Crystal, Space group, Functional, Shear modulus [GPa], Elastic modulus (E) [GPa]
HfTaNb14, Cmmm, DFT-r2SCAN, 25, 71